Within r²SCAN, an O atom (bonded to 3 In and 1 Zn; 3.09 Å from the defect) at an O vacancy holding two H (charge +2; as one H on metal and a hydroxyl; the missing O was bonded to 1 In and 2 Ga; nearest metals Ga at 1.9 Å, In at 2.1 Å, Ga at 2.5 Å, In at 3.1 Å and Ga at 3.5 Å) in amorphous InGaZnO_x (In/Ga/Zn molar ratio 2/3/1) (remark: not checked against measurements; a learned potential made the glass; without the cell's charged background, about 0.2 eV higher per unit of positive charge; with the core hole its sign may differ) is found to have an O 1s binding energy shift without final-state effects, relative to the O average in the defect-free film of 0.23 eV and an O 1s binding energy shift in the initial-state approximation, relative to the same atom without the defect of 0.13 eV.
Within r²SCAN, an O atom (bonded to 2 Ga and 2 Zn; 3.63 Å from the defect) at interstitial H (charge +1; as a hydroxyl; nearest metals Ga at 2.5 Å, Ga at 2.5 Å, Ga at 3.3 Å, Zn at 3.4 Å and Ga at 3.5 Å) in amorphous InGaZnO_x (In/Ga/Zn molar ratio 1/3/2) (remark: not checked against measurements; a learned potential made the glass; without the cell's charged background, about 0.2 eV higher per unit of positive charge; with the core hole its sign may differ) is found to have an O 1s binding energy shift without final-state effects, relative to the O average in the defect-free film of 1.01 eV and an O 1s binding energy shift in the initial-state approximation, relative to the same atom without the defect of 0.07 eV.
Within r²SCAN, an O atom (bonded to 1 In, 1 Ga and 2 Zn; 3.66 Å from the defect) at interstitial H (charge +1; as a hydroxyl; nearest metals In at 2.6 Å, In at 2.6 Å, In at 2.6 Å, Zn at 2.7 Å and Zn at 3.0 Å) in amorphous InGaZnO4 (cooled at 3 K/ps) (remark: not checked against measurements; a learned potential made the glass; without the cell's charged background, about 0.2 eV higher per unit of positive charge; with the core hole its sign may differ) is found to have an O 1s binding energy shift without final-state effects, relative to the O average in the defect-free film of -0.06 eV and an O 1s binding energy shift in the initial-state approximation, relative to the same atom without the defect of 0.06 eV.
Within r²SCAN, an O atom (neighbours Zn at 2.02 Å (which has 4 O), In at 2.16 Å (5 O), In at 2.16 Å (6 O), In at 2.39 Å (7 O)) in amorphous InGaZnO_x (In/Ga/Zn molar ratio 4/1/1) (defect-free, quenched sample 6) (remark: not checked against measurements; a learned potential made the glass) is found to have an O 1s binding energy shift without final-state effects, relative to the O average in the defect-free film of -0.11 eV.